First-principles data

[LAK on r2SCAN geometries] beta-Ga2O3 (C2/m) containing 1.6×10²¹ selenium atoms per cubic centimeter in place of 4.17% of its gallium atoms, neutral dopants periodically arranged on C_s sites with 4-fold oxygen coordination, undoped lattice constants from r2SCAN, SOC omitted (remark: not checked against measurements; another form is close in energy, and other methods may prefer it): mean energy of the minority-spin Se p level in the conduction band (above the valence band edge) = 5.23 eV, bottom of the minority-spin Se p level in the conduction band (above the valence band edge) = 4.75 eV, top of the minority-spin Se p level in the conduction band (above the valence band edge) = 5.71 eV, filling of the minority-spin Se p level in the conduction band = 0.0 %, share on Se of the minority-spin Se p level in the conduction band = 38 %